DFT results

r2SCAN+U with independent particles and r2SCAN+U's gap gives Ni7O8 (Fm-3m) (gap: own, wavelength: 589, thickness: 500) an α(589 nm) of 9.77 per μm, a theoretical maximum solar cell efficiency for a film 500 nm thick of 17.4 % and an IPA optical dielectric constant of 6.29.